- H at the Σ9 (221)[1-10] symmetric tilt grain boundary in fcc Ir, interstitial, 4.51 solute atoms per nm²: r²SCAN + Landauer transport (remark: this method missed its lab check on pure metals' clean boundaries; may not be converged) added area-specific resistance vs. the undoped boundary 0.052 fΩ m², RA 0.686 fΩ m², mean electron reflection probability 57.3 %, Landauer conductance per unit cross-sectional area 0.8354 ×10¹⁵ S/m²